Simulation summary

compound; space group; method; formation energy per atom [eV atom⁻¹]
CaAu4In; Cmmm; r2SCAN; -0.46